Calculated properties

When CoPd3Zr2Si4 [C222] is calculated with DFT (PBEsol), the energy of mixing from Co2ZrSi2 and Pd2ZrSi2 in the I4/mmm structure is 25.53 meV/atom, the Poisson's ratio (Hill average) is 0.316, the longitudinal speed of sound in a polycrystal is 6.096 km/s, the transverse speed of sound in a polycrystal is 3.160 km/s and the elastic Debye temperature is 427.5 K.